Calculated properties

When an intermediate of the gas-phase reaction Hf(CH3O)3Cp + cyclo[NHSiH2NHSiH2] → Hf(NHSiH2NHSiH2OCH3)(CH3O)2Cp (singlet, with both the old and the new bonds, off the path; second reactant: a molecular model of a silazane ring of two Si; surface modeled: silicon nitride) is calculated with r²SCAN-D4//ωB97X-D3(BJ) (remark: not checked against measurements; a structure keeps a stray imaginary mode), the relative enthalpy ΔH at 298 K (isolated reactants taken as zero) is -85.8 kJ mol⁻¹.
When InSb (F-43m) with Se on 1.56% of the Sb sites (2.3×10²⁰ cm⁻³) (periodic array of neutral dopants, at the undoped r2SCAN+rVV10 lattice, no spin-orbit coupling) is calculated with TASK on r²SCAN geometries (remark: not checked against measurements; the Fermi level is uncertain; the sampled k-points may miss some valleys), the E_F − E_C is 0.948 eV.
When near-interfacial oxygen vacancy in the GeO2/Ge(110) system (0.3 Å inside amorphous GeO2 from interface 1, site with 2 bonds to Ge, E_F set at E_V of Ge, exchange with O2 molecules) is calculated with r2SCAN (remark: one site in one model; a charge may be bound only by the small cell; not checked against measurements), the E_form(q = -2) is 4.02 eV.
When interstitial C at the Σ5 (310)[001] symmetric tilt grain boundary in θ-CuAl2 (Γ = 1/0.91 atoms/nm²) is calculated with PBEsol (remark: not checked against measurements; on the faces it's nearly two separate defects; the fracture surfaces are metastable), the Rice-Wang change in work of separation per solute atom, solute at its most stable site on either fracture surface (negative if embrittling) is -0.50 eV.
We ran r2SCAN on SiC (carborundum) [F-43m] (stretched along [210], otherwise unconstrained) (remark: on a k-mesh that may miss the band edges) and found that its computed energy gap E_g at tensile strain ε = 0% is 1.72 eV, its computed energy gap E_g at tensile strain ε = 1% is 1.64 eV, its computed energy gap E_g at tensile strain ε = 2.5% is 1.52 eV, its computed energy gap E_g at tensile strain ε = 5% is 1.29 eV, its computed energy gap E_g at tensile strain ε = 7.5% is 1.05 eV and its computed energy gap E_g at tensile strain ε = 10% is 0.80 eV.
We ran LAK on r²SCAN geometries on a Zn atom (with a share of the trapped electrons; neighbours O at 2.09, 2.10 and 2.12 Å; nearest metal Zn at 2.61 Å; 1.65 Å from the defect) at an O vacancy holding one H (charge -1; as H on metal; the missing O was bonded to 4 Zn; nearest metals Zn at 1.6 Å, Zn at 1.6 Å, Zn at 1.8 Å, Zn at 2.1 Å and Zn at 3.3 Å) in amorphous In-Zn-O with In:Zn = 1:2 (remark: such values missed their lab check; a learned potential made the glass; it may ionize in a larger cell; metals trap two of the electrons, and in HSE06 such forms are almost never as stable as charge +1; the sign means little, as η is near 1) and found that its nuclear quadrupole coupling constant C_Q of ⁶⁷Zn is -10.6 MHz and its quadrupole asymmetry parameter η is 0.89.
When an Al atom (bonded to 3 C, and to O of the surface) of intact adsorbed Al2Me6 on surface-hydroxylated (0001) α-Al2O3 (areal density of bridging OH = 15.3 nm⁻²) (adsorbate coverage of 0.73 per nm²) is calculated with HSE06 ΔSCF on r²SCAN+rVV10 geometries (remark: its lab check passed, but had no case like this; partly dissociated, with a bond stretched by over 18%), the Al 2p3/2 relative binding energy (substrate line set to zero) is -0.31 eV.
When Mo_Ti at the coherent C54-TiSi2(001)/O-terminated SiO2(0001) (α-quartz) interface (solute coverage of one atom per 0.59 nm², surface unit cells matched 1:1, relative rotation 0.1°, -2.9% and -3.4% strain on SiO2, a < b < c setting) is calculated with PBEsol (remark: the same calculation in r2SCAN missed its lab check; an idealized interface, with no sites tried inside the SiO2; the conductor would break within itself first; the fracture surfaces are metastable; the bare oxygen-rich face may have a lower form), the Rice-Wang ΔW_sep per solute, solute retained on the cleaved TiSi2 surface (< 0 embrittling) is -0.18 eV.
We ran ωB97M-V/SMD//B3LYP-D4 on TS2 (Si–O bond cleavage, SiO2 model cluster SiF3-OSi(OH)3, aqueous F⁻ etchant) (1 further explicit water, etchant at 1 mol/L, associative path; at this point: Si-O forms) and found that its WBI(Si–O_leaving) is 0.64, its IAO charge on the central Si atom is 2.03 e, its partial charge on the leaving oxygen from intrinsic atomic orbital analysis is -1.03 e and its WBI of the forming Si–O bond is 0.08.
We ran HSE06 on r²SCAN geometries on a Ga atom (bonded to 4 O; to 5 O without the defect; 3.16 Å from the defect) at interstitial H (charge +1; as a hydroxyl; nearest metals Ga at 2.3 Å, Ga at 2.5 Å, Ga at 2.5 Å, Ga at 2.7 Å and Ga at 3.2 Å) in amorphous In-Ga-O with In:Ga = 1:5 (remark: such values missed their lab check; a learned potential made the glass) and found that its C_Q(⁷¹Ga) is -24.7 MHz.
We ran transition-state theory on rev-vdW-DF2//r²SCAN+rVV10 on the reaction NMe2* → MeN=CH2* + H* (ligand's decomposition on a metal; following HNMe2 → NMe2* + H) on Cu(111) clean surface (periodic surface cell, 0.88 nm²) and found that its decadic logarithm of the kinetic constant for passing over the barrier, k in s⁻¹, at 100 °C is 2.0, its decadic logarithm of the kinetic constant for passing over the barrier, k in s⁻¹, at 200 °C is 4.4, its decadic logarithm of the kinetic constant for passing over the barrier, k in s⁻¹, at 300 °C is 6.0 and its decadic logarithm of the kinetic constant for passing over the barrier, k in s⁻¹, at 400 °C is 7.1.
When the (Sc_Mg + F_O) complex in rock-salt magnesium monoxide (charge +1, spin 1/2, about C2v symmetry, nucleus: O with 5 Mg at 2.10 to 2.17 Å and 1 Sc at 2.12 Å, 2.12 Å from the atom with the most spin, mean of 2 alike) is calculated with PBEsol on HSE06 geometries, the a_iso(¹⁷O) is -12.6 MHz, the anisotropic part b of the ¹⁷O hyperfine interaction (A∥ = a_iso + 2b) is -0.34 MHz, the ¹⁷O quadrupolar coupling constant C_Q is 0.64 MHz and the N↑ − N↓ in the atom's Voronoi cell is 0.003 electrons.
We ran r2SCAN on an In atom (bonded to 5 O; 3.93 Å from the defect) at an O vacancy holding one H (charge -1; as H on metal; the missing O was bonded to 2 In and 1 Ga; nearest metals Ga at 1.8 Å, In at 2.0 Å, In at 2.4 Å, In at 3.4 Å and In at 3.5 Å) in amorphous In-Ga-O with In:Ga = 2:1 (remark: such values missed their lab check, which had only other elements; a learned potential made the glass; it may ionize in a larger cell; metals trap two of the electrons, and in HSE06 such forms are almost never as stable as charge +1; includes a lasting rearrangement of the glass; the sign means little, as η is near 1) and found that its ¹¹⁵In quadrupolar coupling constant C_Q is 104 MHz and its quadrupole asymmetry parameter η is 0.98.
When a Cr_Al center in wurtzite aluminium nitride (total magnetic moment 2 μB for q = +1 and 3 μB for q = 0) is calculated with r²SCAN + one-dimensional multiphonon theory with HSE06 coupling (remark: from an extrapolated curve; other routes probably dominate; such values missed their lab check badly, and real capture can be far faster), the direct multiphonon electron capture cross-section at 300 K, charge state +1 is 6.7e-23 cm².
We ran LDA on wurtzite-type AlN with zinc substituted on 8.33% and zirconium on 8.33% of the cation sites ((0001) film, -3% biaxial strain, Al40Zn4Zr4N48 SQS cell, homogeneous polarization switching via the h-BN-like structure) (remark: the same calculation in r2SCAN+rVV10 missed its lab check; real films switch at far lower fields) and found that its ideal coercive field from the steepest point of the switching energy profile, forward is 45.7 MV/cm and its intrinsic coercive field for backward switching, from the steepest slope of the energy path is 45.3 MV/cm.
When P at the Ir(111)/TaN(0001) coincidence interface with N-terminated WC-type TaN (one solute atom per 1.02 nm², with TaN strained 2.7% and 2.7% to fit a 16:13 surface-cell match at 13.9° rotation) is calculated with PBEsol (remark: not checked against measurements; an idealized interface, with no sites tried inside the TaN), the solute binding energy at the most stable site relative to a substitutional site in bulk Ir, negative if bound is -2.42 eV.
We ran HSE06 on r²SCAN+rVV10 geometries on polar orthorhombic ZrO2 (Pca2₁) with N on 3.12% of anion sites, charge-compensated by vacancies on 1.56% of O sites ((001) film at -2% biaxial strain, Zr32O61N2 cell, lowest unconstrained path found for polarization reversal in 32 formula units) and found that its computed band gap (at the transition state) is 4.86 eV.
When an O atom (bonded to 3 In and 1 Zn; 2.00 Å from the defect) at an O vacancy (charge +2; the missing O was bonded to 3 In and 1 Zn; nearest metals Zn at 1.8 Å, In at 2.5 Å, In at 2.7 Å, In at 2.7 Å and Zn at 3.0 Å) in amorphous In-Zn-O with In:Zn = 1:1 is calculated with HSE06 on r²SCAN geometries (remark: such values missed their lab check; a learned potential made the glass; includes a lasting rearrangement of the glass), the ¹⁷O quadrupole coupling C_Q (eQV_zz/h) is -3.06 MHz.
We ran DD-RSH-CAM on a Te_Se center in cadmoselite (cadmium(II) selenide) and found that its minimum Te–Se interatomic distance in charge state +2 is 2.60 Å and its off-center distance of the Te dopant, charge state +2 is 0.78 Å.
We ran B2GP-PLYP-D3(BJ)//ωB97X-D3(BJ) on the gas-phase dissociative electron attachment e⁻ + NbF5(py) → NbF4(py) + F⁻ (py: pyridine) (remark: not checked against measurements) and found that its thermochemical threshold at 0 K is 2.09 eV.
We ran r2SCAN on an In atom (bonded to 5 O at 2.03 to 2.46 Å) in amorphous In-Ga-Zn-O (In:Ga:Zn = 2:1:2) (melt-quench model no. 6, without defects) (remark: such values missed their lab check, which had only other elements; a learned potential made the glass) and found that its ¹¹⁵In quadrupolar coupling constant C_Q is -311 MHz and its quadrupole asymmetry parameter η is 0.59.
We ran LDA on parallel-stacked bilayer MgBr2 (AbC AbC) (stacking written from the bottom layer up, anion sites capitalized) (remark: not checked against measurements) and found that its valence band maximum with respect to the top-surface vacuum level is -7.422 eV and its conduction band minimum relative to the top vacuum level is -2.834 eV.
We ran r²SCAN molecular dynamics on one impact of a neutral 25 eV Ar atom on amorphous InGaZnO4 (bare surface) (normal incidence, impact line 1.57 Å from a Ga atom 1.9 Å below the top and 1.76 Å from an O atom 2.2 Å below the top, slab at 0 K) (remark: not checked against measurements; one trajectory, not a mean; a learned potential made the glass) and found that its relaxed argon depth below the host's highest atom, negative above it, for the atom that stays is 4.7 Å, its distance from the Ar that stays to the nearest O atom (after relaxing) is 2.73 Å, its number of original slab bonds still broken between the remaining atoms after relaxation is 2 and its count of newly formed bonds among the remaining slab atoms after relaxation is 1.
When the etch step (*Ge)SiI3 + HCl(g) → *GeH + SiI3Cl(g) (HCl breaking the last Si-Ge back bond) on Ge(111) with a monolayer of H (one on each outermost Ge atom) (supercell cross-section 1.25 nm²) is calculated with r²SCAN+rVV10, the length of the newly formed Ge–H bond in the product is 1.54 Å.
We ran r2SCAN on a periodically ordered alloy containing 1 Hf_Ru per 16 Ru lattice sites in Ru (elemental ruthenium) [P63/mmc] (charge-neutral Ru15Hf cell with P-6m2 symmetry, under [0001] uniaxial tensile stress, remaining stresses zero) (remark: run without spin, though a magnetic state lies lower at the highest stress) and found that its elastic strain energy per atom under a tensile strain of 1% is 2.1 meV per atom, its elastic strain energy per atom under a tensile strain of 2.5% is 12.9 meV per atom, its elastic strain energy per atom under a tensile strain of 5% is 48.7 meV per atom, its elastic strain energy per atom under a tensile strain of 7.5% is 103.0 meV per atom, its elastic strain energy per atom under a tensile strain of 10% is 170.2 meV per atom and its elastic strain energy per atom under a tensile strain of 12.5% is 241.0 meV per atom.
When the (H_i + Fe_Ga) complex in beta-gallium sesquioxide (Ga site, CN = 6 (O), d_avg = 2.00 Å, M = 5 μB (q = +1), 4 μB (q = 0), metastable at q = +1) is calculated with HISS, the ΔQ (+1/0) is 1.88 amu^½ Å and the ΔR_max between charge states +1 and 0 is 0.45 Å.
When the gas-phase protolysis SiI3OCH3 + HI → SiI4 + CH3OH is calculated with ωB97M-V//ωB97X-D3(BJ), the ΔH_r(T = 298 K) is 43.7 kJ mol⁻¹, the Gibbs free energy change for the reaction at 100 °C and 1 bar is 45.1 kJ mol⁻¹, the Gibbs free energy change for the reaction at 200 °C and 1 bar is 45.7 kJ mol⁻¹, the Gibbs free energy change for the reaction at 300 °C and 1 bar is 46.4 kJ mol⁻¹ and the Gibbs free energy change for the reaction at 400 °C and 1 bar is 47.3 kJ mol⁻¹.
When one impact of a neutral 35 eV Ar atom on Mo(110)(2×1)-O at half-monolayer coverage, threefold-hollow sites (incident along the surface normal, impact point 0.1 Å from the centre of the widest gap among the topmost atoms, path 1.57 Å from Mo at 0.1 Å below the top and 1.60 Å from Mo at 0.1 Å below the top, substrate at 0 K, depths relative to the highest host atom, positive downward) is calculated with r²SCAN molecular dynamics (remark: one trajectory, not a mean), the potential energy change at 36.5 fs is 17.49 eV, the potential energy change at 51.4 fs is 18.69 eV, the potential energy change at 74.4 fs is 20.09 eV, the potential energy change at 104.3 fs is 21.58 eV, the potential energy change at 132.5 fs is 23.27 eV and the potential energy change at 159.8 fs is 19.52 eV.
When the cleavage of the Sc–N bond by aqueous OH⁻ in the Sc(OH)2(H2O)-NHSc(OH)2(H2O) cluster model of ScN (hydrolysis reaction, 3 additional explicit waters, etchant concentration 1 mol/L) is calculated with ωB97M-V/C-PCM//B3LYP-D4 (remark: this method missed its lab check; includes the metal's uptake of water; the metal may hold too few waters; forms with a further bridge, which can be much lower, were left out), the ΔG of the product complex vs. separated reactants (25 °C) is -174.4 kJ mol⁻¹.
When the (Al_Y + Al_Y) complex in cubic yttrium sesquioxide [Ia-3] (lowest formation energy configuration for each q) is calculated with r2SCAN (remark: the supercell may bias an open shell's anisotropy; unreliable, as a carrier is only weakly bound; not checked against measurements), the lowest principal value of the defect elastic dipole, q = -1, Fermi energy at the valence-band maximum (expansion positive) is -27.2 eV, the P_2 (principal elastic dipole components ordered P_1 ≤ P_2 ≤ P_3, positive = expansive), q = -1, E_F = E_VBM is -22.2 eV and the maximum principal elastic dipole, charge -1, E_F − E_VBM = 0 (positive for expansion) is -13.8 eV.
When the aqueous-phase deprotonation [Hg(C6H5N3)(H2O)5]²⁺ → [Hg(C6H5N3)(OH)(H2O)]⁺ + H⁺ + 3 H2O (ligand, in any protonation state: benzotriazole) is calculated with PBE0-D3(BJ)/SMD//B3LYP-D4 with 12 explicit outer waters (remark: the same calculation in ωB97M-V/SMD missed its lab check; the method's mean absolute error on like measurements is 2.2 log units), the pKa (25 °C) is 1.2.
When the formation of Al(CH3CH(CH2)CH3)* and F* from Al(CH3CH(CH2)CH3)F* on the RuAl(110) surface terminated by aluminum and ruthenium is calculated with RPBE//rev-vdW-DF2 (remark: the top lies below the separated reactants or products), the activation barrier relative to the adsorbed reactant is 0.32 eV.